Q: What does r²SCAN give for the substitutional-interstitial Cl-O pair (Cl on the Mo site) in Mo [Im-3m] (108-site supercell, pair distance 2.71 Å, no shared host neighbors, O coordinated to 5 Mo)?
A: The shortest oxygen-molybdenum distance is 1.94 angstrom.